First-principles data

Sc3In3TeO12 (R3, rhombohedral) by r²SCAN -> bulk modulus 175 GPa
BaMnSb2 (I4/mmm, tetragonal) by r²SCAN -> lead of parallel spins over the best other order -308.3 meV per magnetic atom
Ca2TiVO6 (P21/c, monoclinic) by r2SCAN+U -> density 4.16 g/cm³, energy above competing phases 4 meV/atom
KTaWO6 (Ima2, orthorhombic) by r²SCAN -> volume 15.7 Å³ per atom